crystal; space group; system; method; remark; result
TaCu5 intermetallic; P4/mmm; -; PET-OMat-S (machine-learned potential); -; "C44 93.13 GPa; Poisson's ratio ν_H in the Hill approximation 0.360; longitudinal wave speed c_L in a polycrystal 4.417 km s⁻¹; transverse elastic wave velocity in the polycrystal 2.067 km s⁻¹; elastic-constant Debye temperature T_D 294.9 K"
tantalum molybdenum selenide (Ta4MoSe10); Cm; niobium substitutional on tantalum (Nb_Ta) (site 3 of 4), 1 out of 12; r2SCAN+D3(BJ); -; "a-axis lattice constant 5.922 Å; lattice parameter b 3.419 Å; c-axis lattice parameter 32.18 Å; mean distance between the dopant and its 6 nearest neighbours 2.593 Å; relative change in volume per atom -0.011 %"
Hf3ZrMn2GaSb2; Amm2; -; DFT-PBEsol; not the ground state; "average DOS within approximately ±0.4 eV of the Fermi level 0.648 states/eV per atom; electron spin polarization in an energy window around E_F 4.54 %; G_Hill 24.15 GPa; Young's modulus (Voigt–Reuss–Hill average) 67.07 GPa; frequency of the highest optical mode at Γ in the computed cell 281.5 1/cm; maximum local spin moment 3.483 Bohr magnetons"
ZrNb4Mn5 intermetallic; P4/mmm; (110) slab, 4.3-Å-thick slab; DFT (LDA); doubtful; average DOS within approximately ±0.2 eV of the Fermi level 1.453 states/eV per atom
Cd2InVAs4; I-4; W substituting for V, 1 in 4; DFT-PBEsol; -; average DOS within approximately ±0.4 eV of the Fermi level 0.284 states/eV per atom
delafossite PtCoO2; -; cadmium substitutional on cobalt (Cd_Co), 1 out of 7; DFT-PBEsol; doubtful; average DOS within approximately ±0.4 eV of the Fermi level 0.589 states/eV per atom
NbWIr2 intermetallic; Pmmm; neutral missing tungsten atom (v_W), 32-atom supercell, referenced to the pure elements; DFT-HSE06; doubtful: it includes the strain energy of another functional's geometry; energy of formation 3.40 eV
hafnium zirconium palladium arsenide (Hf2ZrPd4As4); I-42m; -; DFT-r2SCAN; -; cell volume per atom 20.1 Å^3/atom
Ti3Pd5 intermetallic; P4/mmm; cadmium substitutional on titanium (Cd_Ti) (next to 9 Pd and 5 Ti), 16.7% Cd substitution; DFT-HSE06; -; average DOS within approximately ±0.4 eV of the Fermi level 0.456 states/eV per atom
barium zinc silicide (Ba3Zn4Si4); C2/m; aluminum substitutional on zinc (Al_Zn) (4-fold site), 1 out of 12; HSE12s; -; average DOS within approximately ±0.4 eV of the Fermi level 0.255 states/eV per atom
Zr2Ir2FeCo; C2/m; -; mBEEF; -; "average DOS within approximately ±0.4 eV of the Fermi level 0.743 states/eV per atom; electron spin polarization in an energy window around E_F -20.77 %; maximum local spin moment 2.769 Bohr magnetons"
YAgSeTe; Cmm2; -; DD-PBE0; -; "calculated largest E_g near the Fermi energy 1.284 eV; calculated highest occupied to lowest unoccupied eigenvalue gap 1.284 eV"
lanthanum palladium gallium germanide (La3PdGa3Ge2); P-62m; -; DFT-PBEsol; -; B_0 78 GPa
GaAlTe3; Cc; (010) surface, 18.9 Å film; DFT-HSE06; -; calculated bandgap 1.35 eV
potassium rhodium selenide (KRhSe2); R3m; manganese substitutional on rhodium (Mn_Rh), 14.3% Mn substitution; DFT-r2SCAN; -; "a-axis lattice constant 3.839 Å; c-axis lattice parameter 21.82 Å; mean distance between the dopant and its 6 nearest neighbours 2.620 Å; relative change in volume per atom 0.902 %"
Ga6AlAs6Sb; R3m; neutral gallium self-interstitial (Ga_i), 42-atom supercell, referenced to the pure elements; DFT-r2SCAN; doubtful: it includes the strain energy of another functional's geometry; energy of formation 2.80 eV